Calculated properties

Task: estimate the DFT (r2SCAN) result for Ba2Hf3O8 in C2/m.
Answer: conduction-band Fröhlich electron–phonon coupling constant 2.87, electron-polaron binding energy Eb 189 meV, m*_pol (electron) 1.5 m_e and effective LO phonon energy ħω_LO 63 meV

Q: What does DFT (r2SCAN) give for BaReH9 in P63/mmc?
A: The conduction-band Fröhlich electron–phonon coupling constant is 5.75, the Fröhlich electron-phonon coupling parameter for holes is 4.68, the hole polaron binding energy is 125 meV, the effective mass of the hole polaron is 4.4 m_e and the effective LO phonon energy ħω_LO is 25 meV.

Task: estimate the DFT (r2SCAN) result for brookite titanium dioxide in Pbca.
Answer: conduction-band Fröhlich electron–phonon coupling constant 2.37, electron-polaron binding energy Eb 230 meV, m*_pol (electron) 3.0 m_e, Fröhlich electron-phonon coupling parameter for holes 2.16, hole polaron binding energy 209 meV and effective mass of the hole polaron 2.4 m_e

Q: What does r2SCAN+rVV10 and r2SCAN give for MgAl2S4 (magnesium thioaluminate) in R-3m?
A: The conduction-band Fröhlich electron–phonon coupling constant is 1.19, the electron-polaron binding energy Eb is 59 meV, the m*_pol (electron) is 0.64 m_e and the effective LO phonon energy ħω_LO is 48 meV.

Task: estimate the DFT (r2SCAN) result for Ag2SnGeS4 in Pmn2_1.
Answer: conduction-band Fröhlich electron–phonon coupling constant 1.16, electron-polaron binding energy Eb 31 meV, m*_pol (electron) 0.85 m_e and effective LO phonon energy ħω_LO 27 meV

Q: What does DFT (r2SCAN) give for MgBeS2 in I-42d?
A: The conduction-band Fröhlich electron–phonon coupling constant is 0.864, the electron-polaron binding energy Eb is 55 meV, the m*_pol (electron) is 0.48 m_e, the Fröhlich electron-phonon coupling parameter for holes is 1.48, the hole polaron binding energy is 94 meV and the effective LO phonon energy ħω_LO is 63 meV.

Task: estimate the DFT (r2SCAN) result for BiMg2ScO6 in R3.
Answer: conduction-band Fröhlich electron–phonon coupling constant 1.65, electron-polaron binding energy Eb 127 meV, m*_pol (electron) 0.84 m_e, Fröhlich electron-phonon coupling parameter for holes 4.39, hole polaron binding energy 353 meV and effective LO phonon energy ħω_LO 75 meV

Task: estimate the DFT (r2SCAN) result for Li3AlMo2O6(AsO4)2 in P-1.
Answer: conduction-band Fröhlich electron–phonon coupling constant 6.38, Fröhlich electron-phonon coupling parameter for holes 7.44 and effective LO phonon energy ħω_LO 67 meV